[scalar-relativistic r2SCAN] neutral N atom interacting with a neutral As atom in vacuum, most stable electronic state found within the spin-unrestricted approach: net number of unpaired electrons at 0.4 Å = 0.00, net number of unpaired electrons at 0.5 Å = 2, net number of unpaired electrons at 0.6 Å = 2, net number of unpaired electrons at 0.7 Å = 2, net number of unpaired electrons at 0.8 Å = 0.00, net number of unpaired electrons at 0.9 Å = 0.00
[scalar-relativistic r2SCAN] neutral Ge atom interacting with a neutral Hf atom in vacuum, most stable electronic state found within the spin-unrestricted approach: net number of unpaired electrons at 2.2 Å = 0.00
[scalar-relativistic PBE0] neutral Ti atom interacting with a neutral Lu atom in vacuum, most stable electronic state found within the spin-unrestricted approach (remark: unlike r2SCAN's): net number of unpaired electrons at 1.8 Å = 1, net number of unpaired electrons at 2 Å = 1
[scalar-relativistic CCSD(T)] neutral Ni atom interacting with a neutral Ba atom in vacuum, most stable electronic state found within the spin-unrestricted approach (remark: unlike r2SCAN's): net number of unpaired electrons at 0.6 Å = 2